Task: estimate the one-shot HSE06 on r²SCAN+rVV10 orbitals and geometries result for a freestanding (001)-oriented rutile TiO2 (P42/mnm) film 5 cation layers thick (bare) (remark: not checked against measurements; these methods wrongly put other TiO2 phases below rutile).
Answer: total energy referenced to the bulk rutile structure (space group P42/mnm) 912.6 meV per cation